First-principles data

| crystal | space group | theory | result |
|---|---|---|---|
| Mn2Fe4GeSi | R-3m | DFT-r2SCAN | EFG V_zz (Mn) 0.78 ×10²¹ V/m²; quadrupole asymmetry parameter for manganese 0.64; magnitude of e²qQ/h at the Mn site 6.24 MHz; highest Mn NQR frequency 1.75 MHz; EFG V_zz (Ge) -1.07 ×10²¹ V/m²; quadrupole asymmetry parameter for germanium 0.99 |
| monoclinic CaV₂O₂F₈ | C2/m, no. 12 | r2SCAN+rVV10 | in-plane conduction-band effective mass 10 mₑ; conduction-band density-of-states effective mass 15 mₑ; effective DOS N_c (T = 300 K) 1.4e+21 per cm³; ΔE to next CB 0.00 eV; m_h* 4.3 mₑ; hole eff. mass (in-plane) 3.8 mₑ |
| orthorhombic TiMoB₂ | Amm2, no. 38 | DFT-r2SCAN | imaginary part of the interband dielectric function at 0.5 eV 57; imaginary part of the interband dielectric function at 0.75 eV 46; imaginary part of the interband dielectric function at 1 eV 46; imaginary part of the interband dielectric function at 1.25 eV 42; imaginary part of the interband dielectric function at 1.5 eV 34; imaginary part of the interband dielectric function at 2 eV 21 |
| orthorhombic PdCu₅Si₂ | Immm, no. 71 | DFT-r2SCAN | imaginary part of the interband dielectric function at 3 eV 14; imaginary part of the interband dielectric function at 5 eV 7.6 |
| NaH2As3O9 | P-1 | DFT-r2SCAN | hole effective mass at 16° from [111] 33 mₑ |
| trigonal CaIr₂O₆ | P3̄1m, no. 162 | DFT-r2SCAN | Néel point 143 K; MFA critical temperature T_c 451 K |
| tetragonal La₂ScRh₃Sb₄ | P4̄m2, no. 115 | DFT-r2SCAN | mean La Bader volume 23.3 Å^3; mean Sc Bader volume 12.3 Å^3; mean Rh Bader volume 22.6 Å^3; mean Sb Bader volume 25.9 Å^3 |
| La3PbC | Pm-3m | DFT-r2SCAN | plasma frequency 2.93 eV; RMS Fermi velocity 4.37 ×10⁵ m/s; ρλ 25.1 ×10⁻¹⁶ Ω m² |
| cubic Rb₂LiFeF₆ | Fm3̄m, no. 225 | r2SCAN+U | Θ_CW -6.5 K |
| trigonal Nb₁₀Ge₆C | P3̄1m, no. 162 | DFT-r2SCAN | plasma frequency 3.32 eV; RMS Fermi velocity 3.57 ×10⁵ m/s; ρλ 16.8 ×10⁻¹⁶ Ω m²; minimum plasma frequency 3.26 eV; plasma frequency along the direction where it is highest 3.46 eV; figure of merit ρλ along the optimal transport axis 16.0 ×10⁻¹⁶ Ω m² |
| rhombohedral LiGdSe₂ | R3̄m, no. 166 | DFT-r2SCAN | m_e* in the ab plane 0.55 mₑ; electron effective mass along c 0.59 mₑ |
| triclinic C₂₁H₁₇N | P1̄, no. 2 | r2SCAN+rVV10 | electron effective mass m_e* along the b direction 2.9 mₑ; electron effective mass at 7° from the normal to the ab plane 48 mₑ |